Compound  Space group  Case  Theory  Remark  Si-29 contact hyperfine constant [MHz]  ²⁹Si dipolar hyperfine coupling T (A∥ = a_iso + 2T) [MHz]
diamond cubic Si  Fd-3m  Zn on Si's site next to interstitial H, charge 0, spin 1/2, about C1 symmetry, nucleus: Si with 4 Si at 2.36 to 2.37 Å, 3.76 Å from the atom with the most spin  DD-PBE0 on HSE06 geometries  probably depends on the cell's size; the isotropic part lacks core polarization  -7.68  -4.03
3C-SiC  F-43m  vacancy of C next to a vacancy of C, 3C polytype, charge +1, spin 1/2, about Cs symmetry, nucleus: Si with 4 C at 1.88 to 1.90 Å, 3.06 Å from the atom with the most spin, mean of 2 alike  HSE06  the isotropic part lacks core polarization  -7.98  -1.21
beta-silicon nitride  -  Zr on the Si site, charge -1, spin 1/2, about Cs symmetry, nucleus: Si with 4 N at 1.72 to 1.76 Å, 3.58 Å from the atom with the most spin, mean of 2 alike  HSE06  the isotropic part lacks core polarization  -4.86  -0.47
quartz (silica)  P3_221  Pb on the Si site, charge +1, spin 1/2, about C1 symmetry, nucleus: Si with 4 O at 1.60 to 1.64 Å, 3.35 Å from the atom with the most spin  HSE06  HSE06, which gave the structure, may spread the hole too far; the isotropic part lacks core polarization  2.52  -0.44